DFT (PBEsol) run on KLaSe2 (potassium lanthanum selenide) (P-3m1, trigonal) finished: electron effective mass = 0.79 electron masses